Simulation summary

LDA predicts that GeO4Zr (space group #31) (ε_biax = +3% in the (100) plane) has a hole effective mass (harmonic mean over directions) of 1.984 m_e.
PBEsol gives CuK2Sb (space group #63) (ε_biax = +2% in the (001) plane) a hole effective mass (harmonic mean over directions) of 1.334 m_e.
PBEsol gives ordered Cd0.5Zn0.5In2O4 (space group #216) (remark: doubtful) a hole effective mass (harmonic mean over directions) of 3.640 m_e.
GFN1-xTB (tight binding) gives GeSi2 (space group #74) (P = 3 GPa) (remark: doubtful: the gap is so narrow that the bands may be inverted) a hole effective mass (harmonic mean over directions) of 0.215 m_e.
LAK predicts that Li3S4Sb (space group #217) has a hole effective mass (harmonic mean over directions) of 0.850 m_e.
GLLB-SC predicts that ordered Hf0.75Zr0.25O2 (space group #111) ([001] axis strained by -3%, remaining dimensions unchanged) (remark: doubtful) has a hole effective mass (harmonic mean over directions) of 2.057 m_e.
PBE+U gives ordered Sr0.5Ca0.5TiO3 (space group #123) (remark: doubtful) a hole effective mass (harmonic mean over directions) of 1.169 m_e.
RPBE gives As2O8SiTe (space group #6) a hole effective mass (harmonic mean over directions) of 0.752 m_e.
Experiment gives CdSe (P63mc) a hole mass of 0.6 m_e. LDA predicts that wurtzite CdSe (space group P63mc) has a hole effective mass (harmonic mean over directions) of 0.159 m_e.
r2SCAN predicts that a 2D sheet of Ga5InTe6 has a hole effective mass (harmonic mean over directions) of 0.379 m_e.
GFN1-xTB (tight binding) predicts that ordered MoS0.5Se1.5 (space group #156) ((0001) biaxial strain, ε_∥ = +2%, ε_⊥ = 0) (remark: doubtful: it relaxed to a cell whose proportions differ from the given one's by over 8%) has a hole effective mass (harmonic mean over directions) of 1.292 m_e, an elastic strain energy of 7.528 meV atom⁻¹ and a mean in-plane stress σ_∥ (positive = tensile) of 3.020 GPa.
vdW-DF-C09 predicts that monoclinic Br6K2Sn (ε_biax = -1.5% in the (001) plane) (remark: doubtful) has a hole effective mass (harmonic mean over directions) of 3.490 m_e.
PBEsol predicts that PbSi4C5 (space group P3m1) has a hole effective mass (harmonic mean over directions) of 0.612 m_e.
PBE predicts that Y3ScO6 (space group P3m1) has a hole effective mass (harmonic mean over directions) of 0.985 m_e.
r2SCAN gives Na3SbS4 (space group I-43m) a hole effective mass (harmonic mean over directions) of 0.998 m_e.
RPBE gives Al2HfO6Pb (space group #123) (P = 4 GPa) (remark: doubtful) a hole effective mass (harmonic mean over directions) of 2.301 m_e.
PBE predicts that ordered Ga0.75Al0.25N (space group #156) has a hole effective mass (harmonic mean over directions) of 0.503 m_e.
PBE gives ClHLi6S2 (space group #5) (remark: doubtful) a hole effective mass (harmonic mean over directions) of 1.756 m_e.
PBEsol gives ordered Sc0.8In0.2N (space group #166) ([11-20] axis strained by +1.5%, remaining dimensions unchanged) a hole effective mass (harmonic mean over directions) of 0.394 m_e, an elastic strain energy of 3.071 meV atom⁻¹ and an axial stress under uniaxial loading (tensile positive) of 5.945 GPa.
LDA predicts that β-NaFeO2-type MgN2Si (+4.5% shear, axes [010] and [001]) has a hole effective mass (harmonic mean over directions) of 1.361 m_e, an elastic strain energy of 8.261 meV atom⁻¹ and a shear stress component of 5.627 GPa.
PBE+D3(BJ) predicts that Be4CdSTe4 (space group #44) has a hole effective mass (harmonic mean over directions) of 0.298 m_e.
WC predicts that ordered Ba0.5Sr0.5TiO3 (space group #8) (+4.5% shear, axes [100] and [010]) has a hole effective mass (harmonic mean over directions) of 1.166 m_e, an elastic strain energy of 4.380 meV atom⁻¹ and a shear stress component of 2.816 GPa.
WC predicts that CaO6PbZr2 (space group #123) (remark: doubtful) has a hole effective mass (harmonic mean over directions) of 1.602 m_e.
PBEsol gives ordered Sc0.5Ga0.5NO4 (space group #81) (remark: doubtful) a hole effective mass (harmonic mean over directions) of 5.792 m_e.
PBE predicts that Mg2GeSiO6 (space group R3) has a hole effective mass (harmonic mean over directions) of 2.198 m_e.
r2SCAN gives O3PbZr (space group #99) a hole effective mass (harmonic mean over directions) of 0.589 m_e.
LDA gives Bi2GaO6Sc (space group #148) a hole effective mass (harmonic mean over directions) of 1.557 m_e.
AM05 predicts that O9Sr3TiZr2 (space group #65) (+0.75% shear, axes [010] and [100]) (remark: doubtful: the cell may not be fully relaxed) has a hole effective mass (harmonic mean over directions) of 1.374 m_e.
When C (diamond, Fd-3m) at ambient pressure is measured, the hole mass is 1.1 m_e (300 K). GFN1-xTB (tight binding) gives lonsdaleite (C) (space group P63/mmc) (at 2 GPa) a hole effective mass (harmonic mean over directions) of 0.548 m_e.
PBEsol gives HfZrTi2O8 (space group Pm) a hole effective mass (harmonic mean over directions) of 1.764 m_e.
revPBE predicts that ordered Ba0.5Sr0.5HfO3 (space group #123) (P = 5 GPa) (remark: doubtful) has a hole effective mass (harmonic mean over directions) of 1.255 m_e.
PBEsol gives PbCaTi2O6 (space group Cmcm) a hole effective mass (harmonic mean over directions) of 0.502 m_e.